When a neutral copper interstitial in tetragonal YPt2Cu2 in I4/mmm (relative to the pure elements, supercell of 25 atoms) is calculated with r2SCAN, the E_form is 0.64 eV. We ran r2SCAN+SOC on neutral interstitial boron in orthorhombic AgCu4Al3 in Pmma (relative to the pure elements, supercell of 32 atoms) (remark: doubtful: it includes the strain energy of another functional's geometry) and found that its E_form is 2.65 eV. When a neutral yttrium-site vacancy in tetragonal Ca5Mg4Y in P4/mmm (relative to the pure elements, supercell of 40 atoms) is calculated with r2SCAN+D3(BJ)-ATM (remark: doubtful), the E_form is 1.02 eV. We ran PBEsol on a neutral nitrogen-site vacancy (site 4 of 8) in monoclinic HfMo2CrN4 in Pm (relative to the pure elements, supercell of 32 atoms) and found that its E_form is 2.22 eV. We ran rev-vdW-DF2 on a neutral gold-on-yttrium antisite in trigonal Y3AuAl3Si2 in P31m (relative to the pure elements, supercell of 54 atoms) (remark: doubtful: it includes the strain energy of another functional's geometry) and found that its E_form is 2.04 eV. When a neutral sulfur-on-platinum antisite (next to 6 S) in trigonal HfPt2S3Se3 in P3m1 (relative to the pure elements, supercell of 36 atoms) is calculated with r2SCAN-L (remark: doubtful: it includes the strain energy of another functional's geometry), the E_form is 2.90 eV. We ran PBEsol on a neutral mercury-on-arsenic antisite in rhombohedral Cs2K2HgAs2 in R-3m (relative to the pure elements, supercell of 28 atoms) and found that its E_form is 1.63 eV. We ran PBEsol on a neutral scandium-on-nickel antisite in cubic ScZrNi2 in Fm-3m (relative to the pure elements, supercell of 32 atoms) (remark: doubtful) and found that its E_form is 2.33 eV. When a neutral ruthenium-on-chromium antisite in rhombohedral CrRuFeGe in R3m (relative to the pure elements, supercell of 32 atoms) is calculated with PBEsol, the E_form is 1.56 eV. When a neutral zinc-on-silver antisite in monoclinic IrAg2Zn5 in C2/m (relative to the pure elements, supercell of 32 atoms) is calculated with PBEsol, the E_form is 0.09 eV. We ran r2SCAN on neutral interstitial copper in orthorhombic SnSi7C2Ge6 in Imm2 (relative to the pure elements, supercell of 32 atoms) and found that its E_form is 0.12 eV. When a neutral arsenic-site vacancy in tetragonal HfNi7As2 in I4/mmm (relative to the pure elements, supercell of 50 atoms) is calculated with MACE-MPA-0 (machine-learned potential), the E_form is 2.52 eV.